First-principles data

| crystal | symmetry | theory | volume [Å³/atom] |
|---|---|---|---|
| rhombohedral Y<sub>2</sub>Fe<sub>17</sub> | R-3m | r2SCAN | 13.7 |